{"compound": "IrS2", "space_group": "Pnma", "system": "at 300 K", "method": "r2SCAN meta-GGA", "median mean free path Λ of thermal energy carriers [nm]": 120, "median group velocity of heat-carrying phonons [km/s]": 2.7, "median τ of heat-carrying phonons [ps]": 40}
{"compound": "Cu₂GaAlS₄", "space_group": "I4̄", "system": "absolute temperature 300 K", "method": "r2SCAN meta-GGA", "median mean free path Λ of thermal energy carriers [nm]": 290, "median group velocity of heat-carrying phonons [km/s]": 3.1, "median τ of heat-carrying phonons [ps]": 94}
{"compound": "BaTiSi₃O₉", "space_group": "P6̄c2", "system": "absolute temperature 300 K", "method": "r2SCAN meta-GGA", "median mean free path Λ of thermal energy carriers [nm]": 8.1, "median group velocity of heat-carrying phonons [km/s]": 2.7, "median τ of heat-carrying phonons [ps]": 3.3}
{"compound": "LiAlSi", "space_group": "F-43m", "system": "at 300 K", "method": "r2SCAN meta-GGA", "median mean free path Λ of thermal energy carriers [nm]": 36, "median group velocity of heat-carrying phonons [km/s]": 4.6, "median τ of heat-carrying phonons [ps]": 6.5}
{"compound": "BaCo₂Si₂O₇", "space_group": "C2/c", "system": "absolute temperature 600 K", "method": "r2SCAN+U", "median mean free path Λ of thermal energy carriers [nm]": 13, "median group velocity of heat-carrying phonons [km/s]": 2.6, "median τ of heat-carrying phonons [ps]": 4.2}
{"compound": "Sr₄HfZr₃O₁₂", "space_group": "P1̄", "system": "absolute temperature 600 K", "method": "r2SCAN meta-GGA", "median mean free path Λ of thermal energy carriers [nm]": 12, "median group velocity of heat-carrying phonons [km/s]": 3.1, "median τ of heat-carrying phonons [ps]": 3.4}
{"compound": "MnVO(PO₄)", "space_group": "P1̄", "system": "absolute temperature 300 K", "method": "r2SCAN+U", "median mean free path Λ of thermal energy carriers [nm]": 40, "median group velocity of heat-carrying phonons [km/s]": 3.2, "median τ of heat-carrying phonons [ps]": 11}
{"compound": "Cr2SiO4", "space_group": "Fddd", "system": "at 600 K", "method": "r2SCAN+U", "median mean free path Λ of thermal energy carriers [nm]": 17, "median group velocity of heat-carrying phonons [km/s]": 3.5, "median τ of heat-carrying phonons [ps]": 4.2}